First-principles data

compound	symmetry	theory	remark	ΔE_mix vs. R-3 FrRuF6 and R-3 FrRuCl6 [meV atom⁻¹]
RuFrCl2F4	P-1	MS-PBEl	not the ground state; doubtful: the cell and its end members may not have kept one structure	3.763
FrRuCl4F2	P-1	PBEsol	not the ground state; doubtful: the cell and its end members may not have kept one structure	17.64